DFT results

Calculations on the reaction MoCl5 → MoCl4* + Cl* at a full inhibitor layer of acetic acid (bound by AcOH → C2H3O* + O* + ½ H2; 3.9 per nm²), less one molecule per cell, on bare Mo(110) (1.54 nm² cell) with r2SCAN+rVV10 (remark: not checked against measurements; the inhibitors move aside, over an unknown barrier) yield an adsorbed-product state energy with respect to the isolated reactants of -4.58 eV.
With CCSD(T)//ωB97X-D3(BJ), we obtain for the gas-phase dissociative ionization e⁻ + BH(NH2) → BH + NH2⁺ + 2 e⁻ (remark: not checked against measurements) a thermochemical threshold E_th(0 K) of 16.01 eV.
Calculations on the reaction SiCl2(g) + H* → SiHCl2* (insertion in a surface bond) at a surface Si atom on Si(110):H (1.25 nm² surface cell) with transition-state theory on ωB97M-V//r2SCAN+rVV10 with a CCSD(T) cluster correction (remark: not checked against measurements) yield a log rate (base 10, s⁻¹ per free site) with the gas at 1 Torr as the initial state, at 400 °C of -1.8, a log rate (base 10, s⁻¹ per free site) with the gas at 1 Torr as the initial state, at 600 °C of -1.0, a log rate (base 10, s⁻¹ per free site) with the gas at 1 Torr as the initial state, at 800 °C of -0.5, a log rate (base 10, s⁻¹ per free site) with the gas at 1 Torr as the initial state, at 1000 °C of -0.1, a lg(k/s⁻¹), adsorbed state → TS, at 400 °C of 6.9 and a lg(k/s⁻¹), adsorbed state → TS, at 600 °C of 8.1.
With RPBE//rev-vdW-DF2, we obtain for CH3C(C)CH3 adsorbed on Ru(10-11) (remark: the same calculation in rev-vdW-DF2 missed its lab check) an E_form using CH4 gas and H2 gas as references of 3.48 eV.
With DFT (PBEsol), we obtain for S solutes at the symmetric Σ11 (113)[1-10] tilt boundary in fcc Rh (1.19 at/nm² of solute) (remark: the same calculation in r2SCAN missed its lab check) a strongest-binding-site segregation energy, relative to the most stable site in bulk Rh (negative if bound) of -0.68 eV.
With DFT-LDA, we obtain for tetragonal (P42/nmc) ZrO2 with Ge on 6.25% of the cation sites (clamped to the polar phase's (001) plane at -1% biaxial strain, in its own lowest orientation, one quasi-random Zr30Ge2O64 cell) (remark: the same calculation in r2SCAN+rVV10 missed its lab check) a mean static k value at fixed strain of 35.1, an out-of-plane static permittivity at fixed strain, fourfold axis in plane of 42.4, a minimum principal static dielectric constant (clamped, constant strain) of 20.7, an ε_2^S (static, ε_1^S ≤ ε_2^S ≤ ε_3^S, principal values) of 41.6 and an ε_max^S (static, largest principal value) of 42.9.
With r2SCAN on HSE06 geometries, we obtain for interstitial N in alpha-Al2O3 (R-3c) (charge 0, spin 1/2, about C1 symmetry, nucleus: O with 4 Al at 1.81 to 2.04 Å, 3.3 Å from the atom with the most spin) an e²qQ/h for ¹⁷O of 3.24 MHz and a local spin population from Voronoi analysis of 0.032 electrons.
Calculations on the reaction O-H* + MoO2Br2 → O-MoO2Br* + HBr on Cu2O(100) with 5.6 bridging OH/nm² (model of native copper oxide) (1.43 nm² slab cell, gas phase at 10 Pa) with transition-state theory on HSE06-D3(BJ)//r2SCAN+rVV10 (remark: r2SCAN+rVV10 missed its lab check on sticking probabilities; an electron probably moves on adsorption; the path was followed in a higher electronic state) yield a base-10 logarithm of the per-site net rate in s⁻¹ at 150 °C, assuming no competing reactions of 4.1, a base-10 logarithm of the per-site net rate in s⁻¹ at 250 °C, assuming no competing reactions of 4.1, a base-10 logarithm of the per-site net rate in s⁻¹ at 350 °C, assuming no competing reactions of 3.9 and a base-10 logarithm of the per-site net rate in s⁻¹ at 450 °C, assuming no competing reactions of 3.6.
Calculations on atomic oxygen (one atom) on free-standing single-layer graphene with one V_C defect (at the top of the permeation barrier) with r2SCAN+rVV10 (remark: the top is no saddle, but the path's highest minimum) yield a distance from the centre plane of the sheet of 0.20 Å, an atoms-in-molecules (Bader) charge of the oxygen atom of -1.07 e, a magnetic moment in the PAW sphere of O of 0.00 μB, a shortest distance between the guest O and the C atoms of the sheet of 1.49 Å, a maximum atomic displacement Δr_max within the membrane of 0.26 Å and a deformation energy E_def of the sheet of 0.28 eV.
With PBE0-D3(BJ)//ωB97X-D3(BJ), we obtain for the gas-phase dissociative ionization e⁻ + InMe2(dmae) → InMe(dmae) + CH3⁺ + 2 e⁻ (dmae: 2-dimethylaminoethoxo) (remark: not checked against measurements) a thermochemical threshold E_th(0 K) of 12.65 eV.
Calculations on V,N-codoped t-HfO2 (P42/nmc) with 6.25% V on the cation sublattice and 3.12% N on the anion sublattice (σ = 0, single SQS configuration, Hf30V2O62N2) with r2SCAN+rVV10 (remark: this method missed its lab check; the tetragonal cell is distorted, and is tetragonal only on average; functionals disagree widely) yield a mean static k value at fixed strain of 146.5, a minimum principal static dielectric constant (clamped, constant strain) of 20.9, an ε_2^S (static, ε_1^S ≤ ε_2^S ≤ ε_3^S, principal values) of 51.3 and an ε_max^S (static, largest principal value) of 367.3.
With RPBE at r2SCAN's lattice, we obtain for a Zr atom occupying a Si lattice site complexed with a native O interstitial in low quartz (SiO2) (charge -1, C1 symmetry, atom: the defect's O, with 1 Si, 1 O and 1 Zr as neighbours) an Einstein wavenumber ν̃_E in the stiffest direction with the remaining atoms held fixed of 532 cm⁻¹.
Calculations on CoCl2* + SiI3* -> CoCl* + SiClI3* on Co/Si-terminated CoSi (100) with harmonic transition-state theory on rev-vdW-DF2 (remark: this method missed its lab check on barriers; an adsorbate has partly split; only an estimate, as no saddle converged; further bonds break past the saddle) yield a common logarithm of the rate constant of the back reaction in s⁻¹ per site, at 300 °C and unit coverages of 12.4.
With PBEsol on rescaled r2SCAN geometries, we obtain for the H–vacancy complex in cubic Pt (Fm-3m) (remark: not checked against measurements; run without spin, though r2SCAN would give the crystal moments) a log10 of the vacancy concentration per host atom required to trap 50% of the H at 100 °C of -8.0, a log10 of the vacancy concentration per host atom required to trap 50% of the H at 400 °C of -4.4 and a log10 of the vacancy concentration per host atom required to trap 50% of the H at 800 °C of -2.7.
With ωB97M-V/C-PCM//B3LYP-D4, we obtain for the aqueous cleavage of the Si-N bond of Si(NH2)3-N(SiH3)2 (a cluster model of silicon nitride) by water (3 further explicit waters, in pure water, associative path) (remark: this method missed its lab check; in ωB97M-V/SMD it lies below a neighboring minimum, so is no barrier from that side) a Gibbs free energy change from the isolated reactants to the second transition state (hydrogen transfer) at 25 °C of 60.5 kJ mol⁻¹.
With LC-ωPBE-D3(BJ)/SMD//B3LYP-D4 with no outer waters and a literature proton hydration energy, we obtain for the complexation equilibrium [VO2Cl(H2O)3] + H⁺ + Cl⁻ ⇌ [VOCl2(OH)(H2O)2] + H2O in aqueous medium (remark: not checked against measurements, and ωB97M-V/SMD's mean absolute error on binding constants is 8.1 log units) a log K_eq at 25 °C of 5.2.
Calculations on the reaction Si-CH3 + H2O → Si-OH + CH4 of one molecule with one Si-CH3 bond in organosilicate glass (SiCOH) with CH3/Si = 1/3 (Si30C10O55H30 model) (for one 1.83 Å Si–C bond selected for low transition-state energy, attacked Si coordinated by 3 O and 1 C, leaving C by 3 H and 1 Si, at 109°, 111° and 113° to the breaking bond) with PBE0-D3(BJ) on r2SCAN+rVV10 geometries (remark: not checked against measurements; the glass is a bond-switching model) yield an initial-state energy (molecule next to the bond) referenced to the free gas and the bare glass of -0.30 eV.
Calculations on Al(CH2CHCH2)(CH3)2 adsorbed on Al/Co-terminated CoAl(110) with detailed balance with unit sticking on RPBE//rev-vdW-DF2 (remark: the same calculation in rev-vdW-DF2 missed its lab check on binding energies; a bond is so stretched that an adsorbate may be little more than its pieces; some starts fell apart, so it may be short-lived) yield a log10 of the thermal desorption rate constant k_des in s⁻¹ at 200 °C of 5.4, a log10 of the thermal desorption rate constant k_des in s⁻¹ at 300 °C of 7.6 and a log10 of the thermal desorption rate constant k_des in s⁻¹ at 400 °C of 9.2.
With r2SCAN+rVV10, we obtain for a freestanding (011)-oriented Hf0.5Zr0.5O2 thin film 8 cation layers thick, cut from the ferroelectric orthorhombic Pca2_1 phase (polar axis c, Hf and Zr in alternate planes, with 1 × (O replaced by N on the positive face and H⁺ added on the negative face) per 37 Å² cell) (remark: not checked against measurements) a mean bond length of N bound to 4 cations (inside the film) of 2.13 Å and a mean Bader charge of N bound to 4 cations (inside the film) of -1.62 e.
Calculations on Li migration by the interstitial mechanism in Si2N2O (Cmc21) (path: the lowest for long-range travel along one line, charge +1) with r2SCAN meta-GGA (remark: not checked against measurements) yield a lowest principal value of the elastic dipole difference, saddle point minus orientation-averaged ground state (positive = expansive) of 1.6 eV, an intermediate principal component of the activation elastic dipole, saddle point minus orientation-averaged ground state (positive if it expands the crystal) of 4.3 eV and a ΔP_max, largest principal elastic dipole of the transition state after subtracting the orientation-averaged ground-state dipole (positive for dilatation of the crystal) of 7.0 eV.
With PBE0-D3(BJ)//ωB97X-D3(BJ), we obtain for the dissociation of an isolated SbH2(NCO) molecule into SbH(NCO) and H⁻ upon capture of a free electron (remark: not checked against measurements) a thermochemical threshold E_th(0 K) of 2.02 eV.
Calculations on Al on Ga's site near the interface of amorphous SiO2 on amorphous InGaZnO4 (6.4 Å into the amorphous InGaZnO4 from interface 1) with HISS (remark: one site in one model; shallow levels aren't counted) yield a charge state stable throughout the band gap of amorphous InGaZnO4 of 0.00 e.
Calculations on hexagonal Zr5Pt3 (P63/mcm) (geometry optimized at the r²SCAN level) with HSE06 hybrid DFT yield an average Fermi velocity of 3.60 ×10⁵ m/s.
Calculations on an As atom occupying a Zn lattice site in zincite (ZnO) (lowest formation energy configuration for each q) with HSE06 hybrid DFT (remark: not checked against measurements) yield a (+3/+1) charge transition level above the VBM at -1.5% hydrostatic volume change of 1.682 eV, a (+3/+1) charge transition level above the VBM at +1.5% hydrostatic volume change of 1.788 eV, a thermodynamic transition level ε(+3/+1) relative to the valence band maximum under -2% biaxial strain in the (001) plane of 1.546 eV, a thermodynamic transition level ε(+3/+1) relative to the valence band maximum under +2% biaxial strain in the (001) plane of 1.940 eV, a Fermi level above E_V at which the stable charge state changes between +3 and +1, at -1% strain under uniaxial stress along [100] of 1.690 eV and a Fermi level above E_V at which the stable charge state changes between +3 and +1, at +1% strain under uniaxial stress along [100] of 1.746 eV.
Calculations on an O atom (bonded to 1 In, 1 Ga and 2 Zn; to 1 In, 1 Ga and 1 Zn without the defect; 2.92 Å from the defect) at an O vacancy (charge 0; the missing O was bonded to 1 In, 1 Ga and 2 Zn; nearest metals Ga at 1.5 Å, Zn at 1.8 Å, In at 2.3 Å, Zn at 2.6 Å and Ga at 3.4 Å) in InGaZnO4 (amorphous, quench rate = 270 K/ps) with r2SCAN meta-GGA (remark: not checked against measurements; a learned potential made the glass; the structure isn't a minimum in HSE06; includes a lasting rearrangement of the glass; with the core hole its sign may differ) yield an initial-state contribution to the O 1s binding energy shift from the average over O atoms in the defect-free film of -0.16 eV and a change in the atom's initial-state O 1s binding energy on introducing the defect of 0.41 eV.
With ωB97M-V/SMD//B3LYP-D4, we obtain for the fourth transition state in the aqueous cleavage of the Si-O bond of Si(OH)2-O in the ring Si(OH)2O(Si(OH)2O)3 (a cluster model of SiO2) by HF (3 further explicit waters, etchant at 1 mol/L, associative path; at this point: Si-O breaks) a WBI(Si–O_leaving) of 0.20, a net atomic charge of the silicon centre from intrinsic atomic orbitals of 1.96 e and a net atomic charge of the leaving O from IAO population analysis of -0.87 e.
Calculations on O-deficient site (V_O) with 2 H added, close to the a-Al2O3/a-InGaZnO4 interface (5.1 Å into the a-Al2O3 from interface 2) with r2SCAN meta-GGA (remark: one site in one model; the passivant doesn't stay bonded at the defect; this method missed its lab check) yield a r(O-H) at charge +4 of 0.970 Å, a ν̃_harm(O-H), charge state +4 of 3656 cm⁻¹, an anharmonic O–H stretch-mode frequency at charge state +4 of 3456 cm⁻¹, a harmonic vibrational frequency of the O-D stretch, charge +4 of 2662 cm⁻¹ and an anharmonic ν(O-D), q = +4 of 2556 cm⁻¹.
With ωB97M-V/SMD//B3LYP-D4, we obtain for the aqueous GeF3-OSiH3 + HF reaction (Ge–O cleavage, SiGe oxide cluster model) (explicit solvation by 3 further H2O, 1 mol dm⁻³ etchant, associative mechanism as an alternative to the lowest route found) (remark: this method missed its lab check; rough, as a constrained structure stands in for a saddle) a Gibbs energy of activation at 25 °C taken as the largest increase from the reactants or any preceding minimum of 44.6 kJ mol⁻¹.
With rev-vdW-DF2, we obtain for AlClF2(ads) on Al3Ti(110) with Al termination an adsorption zero-point energy difference, adsorbed minus free state of 0.01 eV, a Bader net charge Q_ads of -1.19 e, a Δφ on adsorption at 1.4 nm² per adsorbate of 0.52 eV and a highest adsorbate normal-mode frequency (harmonic approximation) of 494 cm⁻¹.
Calculations on the reaction cyclo[CH(SiI3)CHCHCHCH]* → cyclo[CH(SiI2)CHCHCHCH]* + I* on Si-terminated C49-TiSi2(021) (axes a < c < b) with RPBE//rev-vdW-DF2 yield an E_a,app (from the gas-phase reactant) of 0.89 eV.
With r2SCAN+rVV10, we obtain for cubic zinc-blende GaN with 12.5% of the cations substituted by B (σ = 0, single SQS configuration, Ga42B6N48) (remark: the same calculation in HSE06 missed its lab check) a calculated energy band gap (counting any defect levels) of 2.55 eV.
Calculations on a pair of neutral K and Lu atoms in vacuum (lowest electronic state found, head-on collision, vs. center-of-mass energy) with scalar-relativistic Hartree-Fock (remark: not checked against measurements) yield a minimum internuclear distance at a collision energy of 1 eV of 2.674 Å, a minimum internuclear distance at a collision energy of 3 eV of 2.274 Å, a minimum internuclear distance at a collision energy of 10 eV of 1.829 Å, a minimum internuclear distance at a collision energy of 30 eV of 1.459 Å, a minimum internuclear distance at a collision energy of 100 eV of 1.103 Å and a minimum internuclear distance at a collision energy of 300 eV of 0.837 Å.